DFT results

- ZnRu2O6 [P42/mnm]: r2SCAN mean Bader charge on zinc atoms 1.46 e, mean Bader charge on ruthenium atoms 2.16 e, mean Bader charge on oxygen atoms -0.96 e
- TiCu4Ag [F-43m]: r2SCAN calculated VBM–CBM gap 0.00 eV
- Er(IO3)3 [P21/c]: r2SCAN formation energy per atom -1.07 eV atom⁻¹ [experiment: Er(IO3)3 (phase not stated): formation enthalpy = -1381 kJ/mol, or -1.101 eV/atom (298.15 K)]
- C13H13O5PW [P-1]: r2SCAN+rVV10 hole mass 4° off [1−10] 2.8 m_e, hole mass 16° off [110] 11 m_e, hole effective mass at 6 degrees from the direction perpendicular to the ab plane 27 m_e